Computed values

We ran r²SCAN+rVV10 on a sheet of WSeTe in P6_3mc, hexagonal (layer number N = 1) (remark: doubtful) and found that its VBM depth below vacuum is 4.75 eV.